DFT results

RuNbO4(010) in Cmmm, 9.9 Å film
functional: DFT (PBE)
work function Φ: 4.9 eV

Sb8Te5S7 in Pm
functional: PBE+D3(BJ)
atomic volume: 27 Å³ per atom

InSb3SeS2Te3, 2D sheet
functional: revPBE
remark: doubtful
E_vac − E_CBM: 4.7 eV

Si3C(11-20) in P3m1, 6.8 Å film
functional: Tersoff (force field)
γ_surf: 0.9 J/m²